Calculated properties

With Stillinger-Weber (force field), we obtain for monoclinic Cd$_2$Zn$_2$Se$_3$Te in C2 a mean atomic volume of 26.6 Å³ per atom.
With hybrid DFT (HSE06), we obtain for rhombohedral Sn$_5$SSe$_3$Te in R3m (+0.75% [0001] uniaxial strain) a mean atomic volume of 28.2 Å³ per atom.
Calculations on trigonal Si$_3$C in P31m with DFT (LDA) yield a mean atomic volume of 14.4 Å³ per atom.
With r2SCAN-L, we obtain for tetragonal ordered HgS$_{0.5}$Se$_{0.5}$ in P-4m2 a mean atomic volume of 28.6 Å³ per atom.
Calculations on tetragonal Ba$_3$ZnN$_2$O in P4/mmm with DFT (LDA) yield a mean atomic volume of 20.7 Å³ per atom.
Calculations on hexagonal Pt$_2$B in P6$_3$/mmc (biaxial ε$_∥$ = +1.5%, (0001) plane) with r2SCAN+SOC yield a mean atomic volume of 13.0 Å³ per atom.
With MACE-MPA-0 (machine-learned potential), we obtain for VAu4 in I4/mmm (-1.5% biaxial strain in the (001) plane) a mean atomic volume of 17.0 Å³ per atom.
Calculations on monoclinic Na$_2$HgSiS$_3$Se in Cm with DFT-PBEsol yield a mean atomic volume of 23.0 Å³ per atom.
Calculations on rhombohedral AlRhF$_6$ in R-3 (-3% [1-100] uniaxial strain) with DFT (r2SCAN) yield a mean atomic volume of 10.9 Å³ per atom.
Calculations on La2CuLiSi2 in Amm2 with DFT-PBEsol yield a mean atomic volume of 21.4 Å³ per atom.
With HISS, we obtain for In4AlPSb4 in R3m a mean atomic volume of 31.3 Å³ per atom.
With DFT (r2SCAN), we obtain for rhombohedral FrNS$_3$ in R3m a mean atomic volume of 30.5 Å³ per atom.